[HSE06] Y3Zn2Ga, (110) film, about 8 Å thick, with Sn for the outermost Ga: density of states within about 0.2 eV of the Fermi level = 0.565 states/eV per atom
[HSE06] InPd (C2/m): density of states within about 0.2 eV of the Fermi level = 0.302 states/eV per atom
[r²SCAN] Ca2FeN2 (C2/m) (remark: not the ground state): volume = 15 Å³/atom
[PBEsol+DMFT] NiGaAlO4 (Imma), In substituting for Ga, 1 in 4 (remark: not the ground state): largest lasting moment of a d shell in the paramagnet = 1.864 μB, largest instantaneous moment of a d shell = 1.901 μB
[revTPSS] Al2GaIn3P6 (Pm), neutral vacancy on the aluminum sublattice (V_Al) (site 2 of 2), supercell of 24 atoms (remark: doubtful: the moment doesn't fit the electron count, so bands are partly filled on this k-mesh): net spin moment of the cell = 1.207 μB, largest spin moment on one atom = 0.268 μB
[PBEsol] GaNTi2, film, in (11-20) orientation,, film thickness ~9 Å, plane indexed on the ordered lattice, Zr replacing the outermost Ti atoms: magnetic moment = 0.0 μB/atom
[r²SCAN] K2O3Pb2 (I213), gallium-on-lead substitution (Ga_Pb), substitution level 1/8: lattice constant a = 8.415 Å, mean distance from the doped site to its 3 nearest neighbours = 1.865 Å, change in volume per atom = -1.238 %
[PBEsol] PtSbSe (Pmn21), (100) surface, 10.2 Å film: surface energy = 0.8 J/m2
[HSE06+D3(BJ)] ClINbSe2 (P-1), sulfur-on-chlorine substitution (S_Cl), substitution level 1/6: calculated widest gap near the Fermi level = 1.148 eV, calculated gap between filled and empty levels = 1.148 eV, net spin moment of the cell = 1 μB, largest spin moment on one atom = 0.584 μB
[r²SCAN] Ga2MnO4 (Fd-3m) (remark: not the ground state; doubtful): hole mass (harmonic mean over directions) = 1.379 m_e
[rVV10] Ta2CSb2 (R-3m), sheet, 2 layers: density of states within about 0.2 eV of the Fermi level = 0.436 states/eV per atom
[PBE0-1/3] Cu2PtC6N8H6 (P-3m1): calculated widest gap near the Fermi level = 5.432 eV, calculated gap between filled and empty levels = 5.432 eV
[r²SCAN] Br6PoRb2 (Fm-3m), (111) facet, d_slab = 12.5 Å: ionization potential = 6.7 eV
[PBEsol] L12 AgPt3: density of states within about 0.4 eV of the Fermi level = 0.882 states/eV per atom
[PBEsol] Cu3In2Pd4 (C2/m), (010) facet, d_slab = 6.0 Å (remark: doubtful): density of states within about 0.2 eV of the Fermi level = 0.497 states/eV per atom
[r²SCAN] Cu2MgSc (Fm-3m): density of states within about 0.2 eV of the Fermi level = 0.605 states/eV per atom, mean Fermi velocity = 5.528 10⁵ m/s
[HISS] Fe4GaSc (F-43m), niobium-on-scandium substitution (Nb_Sc), substitution level 1/4: density of states within about 0.4 eV of the Fermi level = 0.338 states/eV per atom, spin polarisation near the Fermi level = -23.49 %, largest spin moment on one atom = 3.017 μB
[r²SCAN+rVV10] GeBi4Te7 (P31m): lattice constant a = 7.555 Å, lattice constant c = 24.26 Å
[r²SCAN] CuCr2O4 (Fd-3m), neutral Cr-on-Cu antisite, 28-atom cell, from the pure elements: formation energy = -2.3 eV
[HSE06] AlCa2Zn7 (P-4m2), neutral vacancy on the calcium sublattice (V_Ca), 30-atom supercell, referenced to the pure elements (remark: doubtful: it includes the strain energy of another functional's geometry): formation energy = 3.0 eV
[mBEEF] N6TiZr5 (P-3m1), neutral vacancy on the nitrogen sublattice (V_N) (site 1 of 3), 36-atom supercell, referenced to the pure elements (remark: doubtful: it includes the strain energy of another functional's geometry): formation energy = 3.3 eV
[PBEsol] AgCo4MnTe5Se3 (Cm): formation energy = -0.2 eV/atom
[AM05] ordered Ba0.75Sr0.25Se0.75Te0.25 (Pmmm) (remark: doubtful: it includes the strain energy of another functional's geometry): formation energy = -1.9 eV/atom
[r²SCAN+D3(BJ)] MoVSn2S8 (P3m1), Br substituting for S (site 2 of 8), 1 in 32: density of states within about 0.4 eV of the Fermi level = 0.173 states/eV per atom, net spin moment of the cell = 4.344 μB, largest spin moment on one atom = 1.211 μB
[PET-OMat-S (machine-learned potential)] C14 Be2W (P63/mmc), neutral Be vacancy (site 1 of 2), 36-atom cell, W-rich: formation energy = 2.1 eV
[HSE06] Cr3Si-type Nb3Rh, manganese-on-niobium substitution (Mn_Nb), substitution level 1/24 (remark: doubtful): substitution energy = 0.8 eV
[RS-DDH] La2NaS2Se2Tl (P2/m): calculated band gap = 2.0 eV
[PET-OMat-S (machine-learned potential)] KLi2As (Pmmn), Zn substituting for Li, 1 in 32: substitution energy = 0.7 eV
[LDA] CaGe2O5 (Pbam), tellurium-on-germanium substitution (Te_Ge) (6-fold site), substitution level 1/8: calculated widest gap near the Fermi level = 1.649 eV, calculated gap between filled and empty levels = 1.649 eV
[r²SCAN+rVV10] CrCu2Se4 (I-42m), ultrathin sheet, 2-layer stack: mean distance to the nearest neighbour = 2.289 Å, height between the outermost atoms = 8.063 Å, mean spacing of the layers = 5.285 Å
[r²SCAN] Ag2GeHgSe2Te2 (Fmm2), (110) facet, d_slab = 12.3 Å (remark: doubtful: the cells may differ in a second way, such as a distortion that only some of them made, so their differences needn't come from the stated change): ionization potential = 5.7 eV
[HSE06] ordered In0.2Ga0.8P (I-4m2): volume = 21 Å³/atom